{"formula": "orthorhombic MgO2Sr", "sg": "Pnma", "xc": "a fit to the RPA's screening (on r²SCAN's bands)", "range-separation parameter μ [Å⁻¹]": 1.38}